Computed values

At the HSE06 ΔSCF on r²SCAN+rVV10 geometries level, an Al atom (bonded to 2 C and Cl, and to 3 O of the surface) of intact adsorbed AlMe2Cl on bare, unpassivated (0001) surface of the α polymorph of Al2O3 (adsorbed at a surface density of 0.73 × 10¹⁴ per cm²) (remark: its lab check passed, but had no case like this) shows an aluminum 2p3/2 core-electron binding energy shift (ΔCEBE) from the same level in the substrate of 1.44 eV.